Computed values

According to r2SCAN+rVV10, Sn2SSe (space group Amm2) (on the lattice of Pb2SSe) has a mean distance to the nearest neighbour of 2.622 Å and a mean distance from the Sn site to its 5 nearest neighbours of 2.954 Å. According to DFT (PBEsol), V3Fe (space group Fm-3m) (on the lattice of V3Mo) has a mean distance to the nearest neighbour of 2.596 Å and a mean distance from the Fe site to its 8 nearest neighbours of 2.596 Å. At the DFT (PBE) level, GdNi (space group Cmcm) (-3.6% uniaxial strain along [001], other dimensions held) shows a mean distance to the nearest neighbour of 2.700 Å, a shortest distance from Gd to its first shell of neighbours of 2.857 Å and a longest distance from Gd to its first shell of neighbours of 2.980 Å. According to DFT (PBE), Li2HfWO6 (space group R3) (+4.5% shear strain between [0001] and [1-100]) has a mean distance to the nearest neighbour of 1.949 Å, a shortest distance from O to its first shell of neighbours of 1.867 Å and a longest distance from O to its first shell of neighbours of 2.441 Å. At the DFT (PBEsol) level, Cd2Ta2O7 (space group Fd-3m) (+2.25% shear strain between [001] and [110]) shows a mean distance to the nearest neighbour of 2.041 Å, a shortest distance from Cd to its first shell of neighbours of 2.232 Å and a longest distance from Cd to its first shell of neighbours of 2.269 Å. At the PBE+D3(BJ) level, laitakarite (Bi4Se3) (space group R-3m) (+1.6% biaxial strain in the (0001) plane, other dimensions held) shows a mean distance to the nearest neighbour of 2.979 Å, a shortest distance from Bi to its first shell of neighbours of 2.918 Å and a longest distance from Bi to its first shell of neighbours of 3.483 Å. According to DFT (PBEsol), MgAgN (space group Pnma) (+1.6% uniaxial strain along [100], other dimensions held) has a mean distance to the nearest neighbour of 2.259 Å, a shortest distance from Mg to its first shell of neighbours of 2.228 Å and a longest distance from Mg to its first shell of neighbours of 2.240 Å. According to DFT (PBEsol), HgZnSe2 (space group P3m1) (+2.4% uniaxial strain along [1-100], other dimensions held) has a mean distance to the nearest neighbour of 2.525 Å, a shortest distance from Zn to its first shell of neighbours of 2.443 Å and a longest distance from Zn to its first shell of neighbours of 2.543 Å. According to DFT (PBEsol), a sheet of Re2S3Se has a mean distance to the nearest neighbour of 2.402 Å, a height between the outermost atoms of 3.410 Å, a lattice constant a of 3.029 Å, a lattice constant b of 5.706 Å and a mean distance from the Re site to its 6 nearest neighbours of 2.433 Å. At the r2SCAN meta-GGA level, an atomically thin sheet of BiSbS3 shows a mean distance to the nearest neighbour of 2.588 Å, a height between the outermost atoms of 6.485 Å, a lattice constant a of 3.931 Å, a lattice constant b of 7.228 Å and a mean distance from the S site to its first shell of neighbours of 2.855 Å. At the DFT (PBE) level, Pb2SiGeO8 (space group Pm) (on the lattice of Sn2SiGeO8) shows a mean distance to the nearest neighbour of 1.909 Å and a mean distance from the Pb site to its 6 nearest neighbours of 2.112 Å. At the DFT (PBE) level, an atomically thin sheet of VSiCSn (remark: not the ground state) shows a mean distance to the nearest neighbour of 2.107 Å, a height between the outermost atoms of 4.645 Å, a lattice constant a of 2.986 Å, a lattice constant b of 3.129 Å and a mean distance from the V site to its 6 nearest neighbours of 2.889 Å. At the DFT (PBEsol) level, Hf2ZrC3 (space group I4/mmm) (on the lattice of Hf2TaC3) shows a mean distance to the nearest neighbour of 2.262 Å and a mean distance from the Zr site to its 6 nearest neighbours of 2.277 Å. At the r2SCAN+rVV10 level, W4S3Se2Te3 (space group Pm) (+3% biaxial strain in the (001) plane, other dimensions held) shows a mean distance to the nearest neighbour of 2.556 Å, a shortest distance from Se to its first shell of neighbours of 2.517 Å and a longest distance from Se to its first shell of neighbours of 2.577 Å. At the DFT (PBEsol) level, an atomically thin sheet of GaSbSe3 shows a mean distance to the nearest neighbour of 2.638 Å, a height between the outermost atoms of 6.595 Å, a lattice constant a of 3.795 Å, a lattice constant b of 6.725 Å and a mean distance from the Ga site to its 6 nearest neighbours of 2.687 Å. According to rev-vdW-DF2, Mo3VTe8 (space group P-6m2) (+3% biaxial strain in the (0001) plane, other dimensions held) has a mean distance to the nearest neighbour of 2.748 Å, a shortest distance from Mo to its first shell of neighbours of 2.756 Å and a longest distance from Mo to its first shell of neighbours of 2.758 Å. At the rev-vdW-DF2 level, an atomically thin sheet of Ge4SSeTe2 (+3.2% biaxial strain in its plane) shows a mean distance to the nearest neighbour of 2.605 Å, a height between the outermost atoms of 8.446 Å, a shortest distance from Te to its first shell of neighbours of 2.754 Å and a longest distance from Te to its first shell of neighbours of 2.845 Å. At the DFT (PBEsol) level, zirconium titanate (ZrTiO4) (space group C2/m) (+2.4% uniaxial strain along [010], other dimensions held) shows a mean distance to the nearest neighbour of 1.920 Å, a shortest distance from O to its first shell of neighbours of 1.759 Å and a longest distance from O to its first shell of neighbours of 2.204 Å. At the PBE+D3(BJ) level, B2NAs (space group Pmm2) (on the lattice of B2NP) shows a mean distance to the nearest neighbour of 1.542 Å and a mean distance from the As site to its 3 nearest neighbours of 1.846 Å. According to DFT (PBEsol), a sheet of ZrSnS2Se2 (+1% biaxial strain in its plane) has a mean distance to the nearest neighbour of 2.612 Å, a height between the outermost atoms of 3.199 Å, a shortest distance from S to its first shell of neighbours of 2.556 Å and a longest distance from S to its first shell of neighbours of 2.655 Å. According to DFT-LDA, CdHgAsI (space group R3m) (-3% biaxial strain in the (0001) plane, other dimensions held) has a mean distance to the nearest neighbour of 2.597 Å, a shortest distance from Cd to its first shell of neighbours of 2.513 Å and a longest distance from Cd to its first shell of neighbours of 2.513 Å. At the DFT (PBE) level, lithium hexafluoroarsenate (LiAsF6) (space group R-3) (+3% biaxial strain in the (10-10) plane, other dimensions held) shows a mean distance to the nearest neighbour of 1.812 Å, a shortest distance from F to its first shell of neighbours of 1.774 Å and a longest distance from F to its first shell of neighbours of 1.776 Å. At the DFT (PBEsol) level, GaAlNAs (space group P3m1) (on the lattice of GaAlNP) shows a mean distance to the nearest neighbour of 2.046 Å and a mean distance from the As site to its 4 nearest neighbours of 2.314 Å. At the DFT (PBEsol) level, WO3 (space group Pm-3m) (+2% biaxial strain in the (110) plane, other dimensions held) shows a mean distance to the nearest neighbour of 1.928 Å, a shortest distance from W to its first shell of neighbours of 1.923 Å and a longest distance from W to its first shell of neighbours of 1.942 Å.